DFT results

| Compound | Space group | Case | Method | Remark | Result | expt. |
|---|---|---|---|---|---|---|
| KLiGeCl6 | F-43m | - | vdW-DF | - | theoretical smallest direct gap 1.269 eV | - |
| AuNbF6 | Fm-3m | - | SevenNet-l3i5+D3(BJ) (machine-learned potential) | doubtful: the cell is unstable against strain in DFT | C11 39.75 GPa; C12 29.32 GPa; C44 0.20 GPa | - |
| SrPdSb | P-6m2 | - | TM | - | formation energy per atom -0.87 eV per atom | - |
| RbAuF6 | R-3m | - | r2SCAN | - | total (electronic + ionic) dielectric constant 4.4 | - |
| In2Ga2S3Se | R3m | - | rVV10 | - | theoretical smallest direct gap 0.401 eV | - |
| V3InC2 | P63/mmc | - | r2SCAN | - | room-temperature resistivity 30.1 uOhm cm | - |
| pentacopper silicide (Cu5Si) | P-62m | - | SevenNet-l3i5 (machine-learned potential) | without LO-TO splitting | highest phonon wavenumber at q = 0 (without LO–TO splitting) 285 cm^-1 | - |
| ordered Ga0.6Al0.4As0.2Sb0.8 | Imm2 | ε_[010] = +1.5%, uniaxial | r2SCAN | without LO-TO splitting | highest phonon wavenumber at q = 0 (without LO–TO splitting) 342 cm^-1 | - |
| vacancy-ordered double perovskite Cs2ZrBr6 | Fm-3m | - | r2SCAN | - | crystal density 4.182 g/cm^3; mean NN distance 2.917 Å; lattice parameter a 10.99 Å; mean distance d_avg of the 12 nearest atoms from the Cs site 3.888 Å | a = 10.91 Å (K2PtCl6 type) |
| Zr4GaSi | I422 | - | HSE06 | - | average volume per atom 19.8 Å³ per atom | - |
| LaYTe2F2 | P2/m | - | rev-vdW-DF2 | doubtful: it includes the strain energy of another functional's geometry | formation energy per atom -2.65 eV per atom | - |
| ZrAgZn2 | F-43m | - | PBEsol | - | room-temperature resistivity 25.0 uOhm cm | - |
| SnTaSbO6 | C2 | - | r2SCAN | - | mean bond length at the Sb site for 6-fold coordination 1.995 Å; mean bond length at the Ta site for 6-fold coordination 2.011 Å | - |
| ordered FeAl0.5Ga1.5O4 | R-3m | - | PBEsol | not the ground state | crystal density 5.501 g/cm^3; mean NN distance 1.956 Å; lattice parameter a 5.899 Å; length of lattice vector c 14.30 Å; mean distance d_avg of the 4 nearest atoms from the Fe site 1.979 Å | - |
| MgYAu2Cd2 | P-3m1 | - | r2SCAN | - | DOS within ~0.2 eV of E_F 0.442 states/eV per atom | - |
| La2AsBr2 | C2/m | - | BEEF-vdW | - | DOS within ~0.4 eV of E_F 0.461 states/eV per atom | - |
| Ga4PN2Sb | P-4m2 | - | r2SCAN | - | formation energy per atom -0.10 eV per atom | - |
| NaAgTe | F-43m | - | rSCAN | - | average volume per atom 27.2 Å³ per atom | - |
| AgTlGeH6 | P312 | - | r2SCAN+SOC | - | formation energy per atom 0.44 eV per atom | - |
| RbPtO6I | P312 | -0.8% biaxial strain in the (11-20) plane | N12-SX | - | theoretical smallest direct gap 3.982 eV | - |
| CaRuGa2 | P4/mmm | - | r2SCAN | - | average volume per atom 17.7 Å³ per atom | - |
| greenockite (cadmium sulphide) | - | P = 1.5 GPa | r2SCAN | - | lattice parameter a 4.135 Å; length of lattice vector c 6.723 Å; crystal density 4.820 g/cm^3; mean NN distance 2.527 Å; minimum distance from Cd to its nearest neighbors 2.527 Å; first-shell Cd bond distance (max.) 2.533 Å | CdS (P63mc) at ambient pressure: density 4.82 g/cm³ (300 K); CdS (wurtzite, P63mc) at ambient pressure: a = 4.13, c = 6.69 Å |
| zinc silicon nitride (ZnSiN2) | R-3m | - | PET-OMAD-S+D3(BJ) (machine-learned potential) | - | average volume per atom 8.3 Å³ per atom | - |
| KNa2BP2 | I4/mmm | - | PET-OMat-S (machine-learned potential) | - | average volume per atom 26.3 Å³ per atom | - |
| Ba3Pt2AuAs3 | R32 | - | LDA | - | DOS within ~0.4 eV of E_F 0.469 states/eV per atom | - |
| Cu3ZnGa2 | P4/mmm | - | HSE06 | - | average volume per atom 13.5 Å³ per atom | - |
| Lu6In2O | Fm-3m | - | PET-OMAD-S (machine-learned potential) | without LO-TO splitting | highest phonon wavenumber at q = 0 (without LO–TO splitting) 296 cm^-1 | - |
| CdSn3Se4 | P4/mmm | - | LDA | without LO-TO splitting | highest phonon wavenumber at q = 0 (without LO–TO splitting) 149 cm^-1 | - |
| SrTlO6I | P312 | - | r2SCAN | - | CBM effective mass 0.44 mₑ | - |
| ordered In0.5Ga0.5P0.5Sb0.5 | R3m | lattice parameters set to InGaAsSb values | HSE06 | - | theoretical band gap 0.00 eV | - |
| BaLa2O2 | I4/mmm | - | r2SCAN | - | theoretical band gap 0.00 eV | - |
| Sr2H3Br | P-3m1 | - | AFQMC | - | cohesive energy of the solid 3.080 eV per atom | - |